Calculated properties

## the sixth intermediate in the aqueous oxidation of the Cd-Te bond of Cd(OH)(H2O)2-TeH (a cluster model of CdTe) by H2O2, 3 further explicit waters, etchant at 1 mol/L, multistep oxidation; at this point: with the bond whole and a new group other than water on the metal after the oxidant has split
B3LYP-D4/C-PCM results
Cd-Te bond distance (bond to the leaving group): 2.849 angstrom